Crystal; Symmetry; System; Method; Result
Si; #206; +3% strain along the [001] axis, no transverse cell relaxation; r²SCAN; "strain energy per atom 9.919 meV atom⁻¹; σ (uniaxial, tension positive) 5.697 GPa"
BeCd2Te3; P3m1; -2.4% biaxial strain in the (0001) plane; mBEEF; "strain energy per atom 10.01 meV atom⁻¹; half-trace of the in-plane stress tensor (compression negative) -2.013 GPa"
CdSiBi2; #122; ε_[100] = +1%, uniaxial; LDA; "strain energy per atom 0.362 meV atom⁻¹; σ (uniaxial, tension positive) 0.374 GPa"
ordered BeSnP0.5As1.5; #5; (001) plane strained biaxially by +3%; rMS-RPBEl; "strain energy per atom 15.46 meV atom⁻¹; half-trace of the in-plane stress tensor (compression negative) 3.688 GPa"
villiaumite (NaF); -; (111) plane strained biaxially by +1.5%; PET-OMat-S+D3(BJ) (machine-learned potential); "strain energy per atom 1.520 meV atom⁻¹; half-trace of the in-plane stress tensor (compression negative) 1.294 GPa"
radium aluminum indium telluride (RaAlInTe4); #23; ε_[100] = -1.2%, uniaxial; r²SCAN+rVV10; "strain energy per atom 0.835 meV atom⁻¹; σ (uniaxial, tension positive) -0.588 GPa"
ordered Cd0.2Zn0.8Se0.4Te0.6; #160; ε_[1-100] = +2%, uniaxial; Stillinger-Weber (force field); "strain energy per atom 2.242 meV atom⁻¹; σ (uniaxial, tension positive) 1.325 GPa"
MgB2C2; #58; shear strain of +3.6% between the [010] and [001] directions; GGA-PBEsol; "strain energy per atom 2.355 meV atom⁻¹; shear component of the stress tensor 2.286 GPa"